With PBEsol, we obtain for a (11-20) film of RhCo3Pt (about 8 Å thick, with Ir for the outermost Rh) an electronic density of states near the Fermi level (within about 0.2 eV) of 1.280 states/eV per atom, a spin polarisation near the Fermi level of -30.66 % and a largest local spin magnetic moment μ_spin of 1.976 μB.

Calculations on a (10-10) slab of Al3Ge2Sc3Zn (space group P-62m) (17.6 Å film) with v2-sregTM yield an electronic density of states near the Fermi level (within about 0.2 eV) of 0.443 states/eV per atom.